Computed values

AgGaSeS [Cc] was studied in r²SCAN's bands fitted to HSE06's (with spin-orbit coupling), where its input bandgap (HSE06+SOC) equals 1.76 eV.
Within r²SCAN's bands fitted to HSE06's (with spin-orbit coupling), Cu2MgSnTe4 [#121] is found to have an input bandgap (HSE06+SOC) of 0.73 eV.
Within r²SCAN's bands fitted to HSE06's (with spin-orbit coupling), Lu2SeS2 [#71] is found to have an input bandgap (HSE06+SOC) of 2.42 eV.
Within r²SCAN's bands fitted to HSE06's (with spin-orbit coupling), ordered Cd0.25Zn0.75O [#215] is found to have an input bandgap (HSE06+SOC) of 1.91 eV.
Within r²SCAN's bands fitted to HSE06's (with spin-orbit coupling), As2S3 [#62] is found to have an input bandgap (HSE06+SOC) of 1.76 eV.
Within r²SCAN's bands fitted to HSE06's (with spin-orbit coupling), MgSb2O6 [P42/mnm] is found to have an input bandgap (HSE06+SOC) of 3.31 eV.
Within r²SCAN's bands fitted to HSE06's (with spin-orbit coupling), MgHg2CdS4 [#121] is found to have an input bandgap (HSE06+SOC) of 1.74 eV.
PbLu2Te4 [#10] was studied in r²SCAN's bands fitted to HSE06's (with spin-orbit coupling), where its input bandgap (HSE06+SOC) equals 1.17 eV.
SrP [#189] was studied in r²SCAN's bands fitted to HSE06's (with spin-orbit coupling), where its input bandgap (HSE06+SOC) equals 1.11 eV.
Within r²SCAN's bands fitted to HSE06's (with spin-orbit coupling), AgCdGaTe3 [#9] (temperature: 300, bands: hse06, carriers: electrons, doping: 19) is found to have an input bandgap (HSE06+SOC) of 0.92 eV.
Within r²SCAN's bands fitted to HSE06's (with spin-orbit coupling), chalcopyrite CuAlS2 is found to have an input bandgap (HSE06+SOC) of 3.15 eV.
Within r²SCAN's bands fitted to HSE06's (with spin-orbit coupling), CuHg2AlTe4 [#82] (temperature: 900, bands: hse06, carriers: electrons, doping: 19) is found to have an input bandgap (HSE06+SOC) of 0.80 eV.
Within r²SCAN's bands fitted to HSE06's (with spin-orbit coupling), CuCd2AlS4 [#82] is found to have an input bandgap (HSE06+SOC) of 2.20 eV.
Cs2RbAg3P2 [#166] was studied in r²SCAN's bands fitted to HSE06's (with spin-orbit coupling), where its input bandgap (HSE06+SOC) equals 2.09 eV.
Li3N [#194] was studied in r²SCAN's bands fitted to HSE06's (with spin-orbit coupling), where its input bandgap (HSE06+SOC) equals 2.30 eV.
Within r²SCAN's bands fitted to HSE06's (with spin-orbit coupling), TlSbP2S6 [#4] is found to have an input bandgap (HSE06+SOC) of 2.51 eV.
Within r²SCAN's bands fitted to HSE06's (with spin-orbit coupling), ordered ZnSe0.5S0.5 [#115] is found to have an input bandgap (HSE06+SOC) of 2.66 eV.
Within r²SCAN's bands fitted to HSE06's (with spin-orbit coupling), Cd2OS [I-42d] is found to have an input bandgap (HSE06+SOC) of 1.33 eV.
Within r²SCAN's bands fitted to HSE06's (with spin-orbit coupling), GeAsSe [#52] is found to have an input bandgap (HSE06+SOC) of 2.24 eV.
BaZnO2 [#152] was studied in r²SCAN's bands fitted to HSE06's (with spin-orbit coupling), where its input bandgap (HSE06+SOC) equals 3.94 eV.
Within r²SCAN's bands fitted to HSE06's (with spin-orbit coupling), Ag2CdSnS4 [Pmn21] is found to have an input bandgap (HSE06+SOC) of 1.41 eV.
Within r²SCAN's bands fitted to HSE06's (with spin-orbit coupling), Zn4Se3S [I-42m] (temperature: 900, bands: hse06, carriers: electrons, doping: 19) is found to have an input bandgap (HSE06+SOC) of 2.56 eV.
Within r²SCAN's bands fitted to HSE06's (with spin-orbit coupling), Zn2TaN3 [#36] is found to have an input bandgap (HSE06+SOC) of 3.48 eV.
ZrSnSe4 [P-3m1] (temperature: 900, bands: hse06, carriers: electrons, doping: 19) was studied in r²SCAN's bands fitted to HSE06's (with spin-orbit coupling), where its input bandgap (HSE06+SOC) equals 0.89 eV.
ScSbS3 [Pnma] (temperature: 900, bands: hse06, carriers: holes, doping: 19) was studied in r²SCAN's bands fitted to HSE06's (with spin-orbit coupling), where its input bandgap (HSE06+SOC) equals 2.16 eV.
Within r²SCAN's bands fitted to HSE06's (with spin-orbit coupling), HgZn2Te3 [#9] is found to have an input bandgap (HSE06+SOC) of 1.14 eV.
Within r²SCAN's bands fitted to HSE06's (with spin-orbit coupling), BeCdSi2P4 [#82] is found to have an input bandgap (HSE06+SOC) of 2.03 eV.
Li3Sb [#194] was studied in r²SCAN's bands fitted to HSE06's (with spin-orbit coupling), where its input bandgap (HSE06+SOC) equals 0.51 eV.
kesterite Ag2ZnGeS4 [I-4] (temperature: 900, bands: hse06, carriers: electrons, doping: 19) was studied in r²SCAN's bands fitted to HSE06's (with spin-orbit coupling), where its input bandgap (HSE06+SOC) equals 2.16 eV.
As2S5 [#43] was studied in r²SCAN's bands fitted to HSE06's (with spin-orbit coupling), where its input bandgap (HSE06+SOC) equals 2.97 eV.
Within r²SCAN's bands fitted to HSE06's (with spin-orbit coupling), KMgBO3 [#198] is found to have an input bandgap (HSE06+SOC) of 6.17 eV.
CdGe2O5 [#2] was studied in r²SCAN's bands fitted to HSE06's (with spin-orbit coupling), where its input bandgap (HSE06+SOC) equals 3.69 eV.